DFT results

crystal  symmetry  system  theory  remark  result
triclinic AsPO$_{2}$F$_{2}$  P1  -  SevenNet-0+D3(BJ) (machine-learned potential)  -  highest Γ-point phonon frequency of the simulation cell 810.2 1/cm
pyrite-type SiO2  Pa-3  -  DFT (PBEsol)  -  highest Γ-point phonon frequency of the simulation cell 805.5 1/cm
rhombohedral ordered Ba$_{0.5}$Sr$_{0.5}$I$_{2}$  R$\bar{3}$m  -  DFT (PBEsol)  -  highest Γ-point phonon frequency of the simulation cell 96.20 1/cm
cubic InAuAgCa  F$\bar{4}$3m  -  MACE-MPA-0 (machine-learned potential)  -  highest Γ-point phonon frequency of the simulation cell 180.8 1/cm; alloy formation enthalpy from the Fm$\bar{3}$m parent compounds CaAg$_{2}$In and CaAu$_{2}$In -7.692 meV atom⁻¹
K3BrCl2F6  C2/m  -  PET-MAD-S 1.6 (machine-learned potential)  -  highest Γ-point phonon frequency of the simulation cell 471.0 1/cm
antiperovskite ZnMn$_{3}$N  -  -  MACE-MPA-0 (machine-learned potential)  -  highest Γ-point phonon frequency of the simulation cell 589.0 1/cm
orthorhombic Si$_{2}$CGe  Fmm2  -  PET-MAD-S 1.6 (machine-learned potential)  -  highest Γ-point phonon frequency of the simulation cell 718.5 1/cm
NaSr2AcSe4  P2/m  -  hybrid DFT (HSE06)  -  highest Γ-point phonon frequency of the simulation cell 166.5 1/cm
tetragonal SnCdNa$_{2}$S$_{4}$  I$\bar{4}$  -  r²SCAN+D3(BJ)-ATM  -  highest Γ-point phonon frequency of the simulation cell 355.4 1/cm
tetragonal CrK$_{2}$H$_{5}$  P4/mmm  -  DFT (r2SCAN)  not the ground state  highest Γ-point phonon frequency of the simulation cell 1544 1/cm; maximum local spin moment 2.331 μ_B
monoclinic PdKCsICl$_{3}$  Pm  -  DFT (r2SCAN)  -  highest Γ-point phonon frequency of the simulation cell 314.4 1/cm; alloy formation enthalpy from the Pmmm parent compounds CsKPdCl$_{4}$ and CsKPdI$_{4}$ 1.908 meV atom⁻¹
Ba4CuAu3  P-6m2  -  PET-OMAD-S (machine-learned potential)  -  highest Γ-point phonon frequency of the simulation cell 131.9 1/cm; alloy formation enthalpy from the P63/mmc parent compounds BaCu and BaAu -9.325 meV atom⁻¹
orthorhombic tungsten trisulfide  Imma  -  PET-MAD-S 1.6 (machine-learned potential)  -  highest Γ-point phonon frequency of the simulation cell 497.0 1/cm
orthorhombic VGe$_{3}$S$_{8}$  Immm  -  MACE-MPA-0 (machine-learned potential)  not the ground state  highest Γ-point phonon frequency of the simulation cell 345.9 1/cm
monoclinic Pd$_{2}$Sr$_{2}$SbAs  C2/m  -  DFT (PBEsol)  -  highest Γ-point phonon frequency of the simulation cell 234.1 1/cm; alloy formation enthalpy from the P63/mmc parent compounds SrPdSb and SrPdAs 5.860 meV atom⁻¹
monoclinic Al$_{2}$InSe$_{3}$  C2/m  -  HSE06+D3(BJ)  -  highest Γ-point phonon frequency of the simulation cell 455.0 1/cm
orthorhombic Al$_{2}$Ni  Pnnm  on the lattice of NiSi2  SevenNet-0 (machine-learned potential)  doubtful: it relaxed to a cell whose proportions differ from the given one's by over 8%  highest Γ-point phonon frequency of the simulation cell 509.6 1/cm
triclinic Ra$_{4}$Ba$_{2}$As$_{3}$I$_{3}$  P$\bar{1}$  -  DFT (r2SCAN)  -  highest Γ-point phonon frequency of the simulation cell 132.4 1/cm; alloy formation enthalpy from the R$\bar{3}$m parent compounds Ra$_{2}$AsI and Ba$_{2}$AsI 2.655 meV atom⁻¹
orthorhombic Ti$_{2}$CdO$_{5}$  Cmcm  -  DFT (r2SCAN)  -  highest Γ-point phonon frequency of the simulation cell 970.2 1/cm
tetragonal ordered Mo$_{0.5}$W$_{0.5}$O$_{3}$  P4/n  -  DFT (PBEsol)  -  highest Γ-point phonon frequency of the simulation cell 1034 1/cm
PtAlSn  F-43m  -  DFT (r2SCAN)  -  highest Γ-point phonon frequency of the simulation cell 244.9 1/cm; alloy formation enthalpy from the Fm$\bar{3}$m parent compounds PtSn$_{2}$ and PtAl$_{2}$ 4.815 meV atom⁻¹
cubic ScSr$_{2}$SbO$_{6}$  Fm$\bar{3}$m  -  DFT (LDA)  -  highest Γ-point phonon frequency of the simulation cell 843.4 1/cm; Hill-averaged Poisson ratio 0.247; polycrystalline longitudinal sound velocity 7.377 km s⁻¹; S-wave velocity of the polycrystalline material 4.275 km s⁻¹; Debye temperature Θ$_{D}$ from the average sound velocity 604.5 K
Ca3SiO5  P-43m  -  r²SCAN+D4  -  highest Γ-point phonon frequency of the simulation cell 940.0 1/cm
trigonal AlB$_{2}$As$_{2}$Sb  P3m1  -  hybrid DFT (HSE06)  -  highest Γ-point phonon frequency of the simulation cell 642.7 1/cm